Calculated properties

| crystal | symmetry | functional | result |
|---|---|---|---|
| C13H20Cl2N2Ru | Cc | r2SCAN+rVV10 | energy above the convex hull 188 meV atom⁻¹; cohesive energy of the solid 4.50 eV/atom; calculated density 1.75 g cm⁻³ |
| LiSi2BO6 | Ibam | r²SCAN | electron effective mass along b 0.54 m_e; me*[001] 0.57 m_e; electron m* (∥ a) 0.62 m_e |
| YAg4Zn2 | I4/mmm | r²SCAN | ε1 at 633 nm -12; dielectric loss factor ε″ at 633 nm wavelength 14 |
| Ho(SeO3)Cl | Pnma | r²SCAN | hole effective mass along [100] 2.6 m_e; hole effective mass along c 3.9 m_e; effective mass of holes in the b direction 8.2 m_e |
| CaInMoF6 | P-31c | r2SCAN+U | mean Bader effective charge QB of Ca 1.69 e; mean Bader effective charge QB of In 0.98 e; mean Bader effective charge QB of Mo 2.15 e; mean Bader effective charge QB of F -0.80 e |
| Cs2MgNiBr6 | R-3m | r2SCAN+U+rVV10 | mean Bader effective charge QB of Cs 0.85 e; mean Bader effective charge QB of Mg 1.72 e; mean Bader effective charge QB of Ni 1.05 e; mean Bader effective charge QB of Br -0.74 e |
| Cs3PbBi2 | Ibam | r2SCAN+rVV10 | reflectance at 450 nm 39 %; reflectance at 550 nm 36 %; reflectance at 633 nm 34 %; reflectance at 650 nm 33 % |
| NaY3F10 | Fm-3m | r²SCAN | energy above the convex hull 44 meV atom⁻¹; cohesive energy of the solid 5.83 eV/atom; calculated density 4.21 g cm⁻³ |